Calculated properties

Calculations on Mo on As's site in CsPbAsO4 (P21/m) with r2SCAN with HSE06 band edges (remark: further charges may be stable) yield a zero-phonon transition energy for hole capture by the q = 0 defect of 3.72 eV, a relaxation energy E_rel (hole capture, initial charge 0) of 1.64 eV, a mean phonon energy of the q → q + 1 hole-capture transition with q = 0 of 55 meV, a classical activation energy for non-radiative capture of a hole by the defect with charge 0 of 0.66 eV, a luminescence band maximum for radiative capture of a hole by the defect with charge 0 of 2.08 eV and a photoluminescence linewidth at 300 K for recombination of a valence-band hole with the defect in charge state 0 of 0.80 eV.
With r2SCAN with HSE06 band edges, we obtain for an Er_Zr center in cesium hexafluorozirconate (Cs2ZrF6) (P-3m1) (remark: further charges may be stable) a N_unpaired (excluding 4f, q = 0) of 1 and a N_unpaired (excluding 4f, q = -1) of 0.00.
With r2SCAN+rVV10, we obtain for orthorhombic lead monoxide(100) surface (outermost layer Pb, subsurface O) a calculated E_gap at the surface of 2.43 eV.
With r2SCAN+rVV10 with HSE06 band edges, we obtain for a V_Mg center in magnesium thioaluminate (MgAl2S4) (R-3m) (remark: further charges may be stable) a trap level E_t − E_v (0/+) of 0.49 eV, a trap depth E_c − E_t (0/+) of 2.49 eV, a trap level E_t − E_v (2-/-) of 1.39 eV and a trap depth E_c − E_t (2-/-) of 1.59 eV.
With r2SCAN meta-GGA, we obtain for LaPtO3(010) surface (Pbcm) (outermost layer LaO2, subsurface Pt) a specific surface energy of 0.91 J/m2.
With r2SCAN with HSE06 band edges, we obtain for a Fe_Mg center in NaCl-type magnesium selenide a full width at half maximum of the emission band at 300 K for electron capture at charge +1 of 0.35 eV.
Calculations on the (111) surface of neodymium oxyhydride (NdHO) (P4/nmm) (outermost layer H2O2, subsurface 4 Nd, from the bulk band edges) with r2SCAN meta-GGA (remark: 4f levels left out) yield an ionisation energy of 4.20 eV.
Calculations on the F_O–V_Hf complex in hafnon (hafnium orthosilicate) with PBE0 (remark: the host may rearrange around F_O–v_Hf(+1)) yield an E_b (F_O• + V_Hf× -> (F_O-V_Hf)•, energy cost of separating the pair) of 1.36 eV.
With r2SCAN+U, we obtain for HfVF6(100) surface (C2/m) (outermost layer a half-occupied layer of F, subsurface 2 F and HfV) an offset of the empty surface band minimum below the bulk CBM of 0.60 eV and a half the trace of the surface stress tensor (tensile positive) of 0.2 N/m.
Calculations on ordered Ba0.25Sr0.25Ca0.5S(001) surface (Imma) (outermost layer BaCaS2, subsurface S, from the bulk band edges) with r2SCAN+rVV10 yield an ionisation energy of 4.53 eV.
Calculations on a random alloy of Cr1.5Nb1.5B4 (Immm) with r2SCAN meta-GGA yield an average magnitude of the local Cr spin moment (atomic spheres) of 1.76 μ_B.
With r2SCAN with HSE06 band edges, we obtain for Ga on Ge's site in GeAs2O4 (P21/c) a number of unpaired electrons per defect of charge +1 of 0.00, a number of unpaired electrons per defect of charge 0 of 1 and a number of unpaired electrons per defect of charge -1 of 0.00.